Calculated properties

Crystal & Symmetry & Theory & Formation energy [eV per atom] \\
\hline
Eu4Bi2O & I4/mmm, #139 & r²SCAN & -1.69 \\
SmCuCd & P-62m, #189 & r²SCAN & -0.31 \\
InAl26P27 & F-43m, #216 & B3LYP & -0.93 \\
Ba3AlAs3 & Cmce, #64 & r2SCAN+rVV10 & -1.29 \\
YIn3N4 & Cm, #8 & r²SCAN & -0.48 \\
Ba4Ru3O10 & Cmce, #64 & r²SCAN & -2.16 \\
Ca2InPN4 & Pmn2_1, #31 & HSE & -0.72 \\
NiSi3P4 & I-42m, #121 & r²SCAN & -0.30 \\
Ba3Au4Sb4 & C2/m, #12 & r2SCAN+rVV10 & -0.84 \\
Li3AgZn & P21/m & r²SCAN & -0.15 \\
NiZr(BO3)2 & R-3, #148 & r2SCAN+U & -2.73 \\
Ba2Pd2Ge & Fdd2, #43 & r²SCAN & -0.71 \\
BaCu2BiSb & P4/nmm, #129 & r2SCAN+rVV10 & -0.50 \\
Ce3Rh4 & R-3, #148 & r²SCAN & -0.75 \\
Ni2HfSb & P6_3/mmc, #194 & GGA-PBEsol & -0.57 \\
PdIn12V3O28 & P1, #1 & r²SCAN & -1.83 \\
CaSi7N10 & Pc, #7 & r²SCAN & -1.28 \\
Y12Sn5S28 & P1 & r2SCAN+rVV10 & -1.76 \\
CoCr8Hf7F48 & P-1, #2 & r2SCAN+U & -3.44 \\
Rb2ZnGeTe4 & C2/c, #15 & HSE & -0.71 \\
SrMg6Zn3 & C2/m, #12 & r2SCAN+rVV10 & -0.12 \\
SrNb2O6 & Pbcn, #60 & r²SCAN & -3.12 \\
NaInS2 & I-42d & r²SCAN & -1.07 \\
K3V3O8 & P-3m1, #164 & r2SCAN+U+rVV10 & -2.44 \\
MgV3O8 & P21/c & r2SCAN+U & -2.52 \\
TcCo2In8 & Cmmm, #65 & r²SCAN & 0.02 \\
Mg7Cd24BeTe32 & Fmm2, #42 & HSEsol & -0.64 \\
Zn2Sn2AsP3 & C2 & HSE & -0.26 \\
VSbO5 & C2/c, #15 & r2SCANh & -1.98 \\
PbGa2I6 & R3, #146 & r2SCAN+rVV10 & -0.60 \\
RuCd8In15Ge8As32 & I-4, #82 & r2SCAN+rVV10 & -0.21 \\
SrGa5 & P6/mmm & r2SCAN+rVV10 & -0.23 \\